Crystal, Symmetry, Case, Theory, Volume [Å³/atom]
W₂SO₉, Cmmm, external pressure of 6 GPa, SevenNet-l3i5 (machine-learned potential), 13.2
indium gallium arsenide (InGa₂As₃), Pm, "Pm ordered phase, 50% dissimilar pairs", DFT (PBEsol), 24.5
GeTiO₃, Amm2, -, DFT (PBE), 12.6
niobium vanadium carbide (NbV₄C₃), P6₃/mmc, external pressure of 5 GPa, r2SCAN meta-GGA, 10.7
indium gallium aluminum phosphide (InGa₂Al₂P₅), Cm, -, DFT (PBE), 21.9
WCr2B3, Amm2, -, SevenNet-0 (machine-learned potential), 9.2
GeBi₃SbTe₇, P3m1, [112̄0] axis strained uniaxially by +2.4%, rev-vdW-DF2, 33.2
barium zirconium niobium oxide (Ba₂ZrNbO₆), P4/mmm, -, SevenNet-l3i5 (machine-learned potential), 14.9
Cs₂Rb₂Cl₃Br, P4mm, "(100) biaxial strain, ε = +1.6%", DFT (PBE), 36.6
MnFeNi₂ intermetallic, P4/mmm, "(001) biaxial strain, ε = -2%", MEAM (force field), 11.4
Nb₂Mo₄IrPt intermetallic, Pm, [010] axis strained uniaxially by -1.6%, r2SCAN meta-GGA, 15.9
HgZnSTe, Pmm2, -, Stillinger-Weber (force field), 26.4
lead zinc selenide (PbZnSe₂), R3̄m, external pressure of 1 GPa, DFT (PBEsol), 22.6
indium gallium selenide (InGaSe₃), P6₃/mmc, -, DFT (PBEsol), 24.7
PdAl2, Fm-3m, -, PET-MAD-S 1.6 (machine-learned potential), 17.3
NiAs-type NiBi, -, -, DFT (PBE), 19.9